Computed values

crystal  symmetry  functional  result
Cu3FeO3  Amm2  r²SCAN+U  energy gain of the lowest magnetic state found (collinear or noncollinear) over the trial's own order 0.0 meV per magnetic atom; noncollinear stabilization energy with the crystal structure held fixed 0.6 meV per magnetic atom; noncollinear stabilization energy relative to the most stable collinear configuration 0.0 meV per magnetic atom; energy gain of noncoplanar order over the lowest coplanar or collinear state 0.0 meV per magnetic atom; stabilisation of the most favourable collinear or non-collinear magnetic structure with respect to FM 117 meV per magnetic atom; magnetization allowing for noncollinear spins 0.00 T
NbFeB2  Pnma  DFT (PBEsol)  K0 284 GPa
Cu2Li14O48Os7Ta9  R3  r²SCAN+U  crystal density 7.90 g/cm^3; formation energy with respect to competing phases 37 meV per atom
NaPRa  P63/mmc  DFT (r2SCAN)  energy difference (half-Heusler minus reference structure) 22 meV per atom
Ca2MgI6  P-31m  DFT (r2SCAN)  magnetization M 0.0 μ_B/atom
N5Nb2ScZn  P-1  DFT (r2SCAN)  calculated electronic band gap 0.0 eV
Ba2GdNO5Ru  I4mm  DFT (r2SCAN)  ΔHf -2.3 eV per atom
Fe2O6U  P-31m  DFT (r2SCAN)  K0 201 GPa